DFT results

Cr3MoO12 in Pmm2
functional: DFT (PBEsol)
mean density of states in a window of roughly ±0.4 eV centred on EF: 0.182 states/eV per atom